{"compound": "Sc₂IrGa", "space_group": "P4/mmm, tetragonal", "method": "DFT (r2SCAN)", "absorption cross section per unit volume of a small sphere in water from 400 to 700 nm [μm²/μm³]": 16, "absorption cross section per unit volume of a small sphere in water from 700 to 1350 nm [μm²/μm³]": 4.0}
{"compound": "Co₂AlSi₂", "space_group": "P3̄m1, trigonal", "method": "DFT (r2SCAN)", "3d orbital population per Co atom (occupied states)": 8.1, "occupied Co 3d band center relative to the Fermi level [eV]": -2.12, "3p orbital population per Al atom (occupied states)": 2.2, "occupied Al 3p band center relative to the Fermi level [eV]": -4.88, "3p orbital population per Si atom (occupied states)": 2.8, "occupied Si 3p band center relative to the Fermi level [eV]": -4.77}
{"compound": "CaAlGe", "space_group": "P6₃/mmc, hexagonal", "method": "DFT (r2SCAN)", "3p orbital population per Al atom (occupied states)": 2.3, "occupied Al 3p band center relative to the Fermi level [eV]": -3.80, "4s orbital population per Ge atom (occupied states)": 1.4, "occupied Ge 4s band center relative to the Fermi level [eV]": -9.33, "4p orbital population per Ge atom (occupied states)": 3.6, "occupied Ge 4p band center relative to the Fermi level [eV]": -3.09}
{"compound": "C₁₁H₁₄BrNO₃S", "space_group": "P1̄, triclinic", "method": "r²SCAN+rVV10", "rigidity modulus [GPa]": 4.9, "Young modulus [GPa]": 12.9, "negative ratio of transverse to axial strain": 0.31, "theoretical density [g/cm^3]": 1.73, "K [GPa]": 11.0, "A^U": 2.5}
{"compound": "Y6BiSb2As3", "space_group": "C2/m", "method": "r²SCAN+rVV10", "shortest Y–As bond length [Å]": 2.91, "shortest Y–Sb bond length [Å]": 3.07, "shortest Y–Bi bond length [Å]": 3.10}
{"compound": "HfSbAs", "space_group": "P4/nmm, tetragonal", "method": "DFT (r2SCAN)", "4s orbital population per As atom (occupied states)": 1.6, "occupied As 4s band center relative to the Fermi level [eV]": -11.41, "4p orbital population per As atom (occupied states)": 3.4, "occupied As 4p band center relative to the Fermi level [eV]": -4.08}
{"compound": "YNiPb", "space_group": "Pnma, orthorhombic", "method": "DFT (r2SCAN)", "6p orbital population per Pb atom (occupied states)": 3.1, "occupied Pb 6p band center relative to the Fermi level [eV]": -2.65}
{"compound": "Ni₃Rh₂Ga₈", "space_group": "Cmmm, orthorhombic", "method": "DFT (r2SCAN)", "average Bader charge of Ni [e]": -0.45, "average Bader charge of Rh [e]": -0.98, "average Bader charge of Ga [e]": 0.42}